Compound  Space group  Case  Method  Result  expt.
Y5NiSe4  #87  (001) biaxial strain, ε_∥ = +2.4%, ε_⊥ = 0  SOGGA  computed energy gap 0.00 eV  -
Ti2ZnN  P63/mmc  +1% biaxial strain in the (0001) plane  DFT (PBEsol)  DOS within ~0.2 eV of E_F 0.493 states/eV per atom; energy difference ΔE with respect to the unstrained lattice 2.366 meV per atom; average of the two in-plane principal stresses (tension taken as positive) 3.345 GPa  -
CeCu2BiO2Se2  #99  -  r²SCAN+SOC  net magnetic moment μ 0.11 μB per atom  -
TiPt2Ni  I4/mmm  -  DFT (PBEsol)  computed energy gap 0.00 eV  -
NiPt  #38  uniaxial strain ∥ [001]: +1%  DFT (r2SCAN)  computed energy gap 0.00 eV  unstrained Pt0.5Ni0.5 (alloy, disordered fcc, Fm-3m): band gap 0 eV (a metal, no gap)
LiCoCl3  #36  antiferromagnetic order between adjacent (001) planes  r²SCAN+D3(BJ)  atomic volume 21.0 Å³ per atom  -
SrCa3Po4  #221  (110) in-plane biaxial strain of +1.5%  DFT (PBEsol)  reciprocal of the direction-averaged inverse hole effective mass 0.217 m0; 50th-percentile optical transition energy 4.103 eV; energy difference ΔE with respect to the unstrained lattice 3.021 meV per atom; average of the two in-plane principal stresses (tension taken as positive) 0.962 GPa  -
Mg4Pd3Zn  R-3m  -  DFT (r2SCAN)  cell length a 4.486 angstrom; cell parameter along the c axis 22.11 angstrom; ρ_calc 6.231 g cm⁻³; mean NN distance 2.728 angstrom  -
RuO2  P42/mnm  -  DFT (r2SCAN)  ΔH_f -1.22 eV/atom  formation enthalpy -305 kJ/mol
C10Br8N2  #14  -  DFT (LDA)  atomic volume 19.2 Å³ per atom  -
monoclinic yttrium niobate  -  (010) in-plane biaxial strain of -0.75%  hybrid DFT (HSE06)  longest Nb–X distance (X = first-shell neighbor) 1.910 angstrom; lattice strain Δd/d_0 of the (010) planes 0.545 %  -
TiSn3S6Se2  #5  (100) in-plane biaxial strain of -1.6%  DFT (r2SCAN)  computed minimum direct band gap 0.455 eV  -